First-principles data

DFT (r2SCAN) gives MgCoZn12 (space group C2/m) a maximum ρλ over the transport axes of 16.6 ×10⁻¹⁶ Ω m².

DFT (r2SCAN) gives YbCdPb (space group #189) a spectral reflectance R(λ) at 450 nm of 61 %, a spectral reflectance R(λ) at 550 nm of 60 %, a spectral reflectance R(λ) at 633 nm of 59 % and a spectral reflectance R(λ) at 650 nm of 59 %.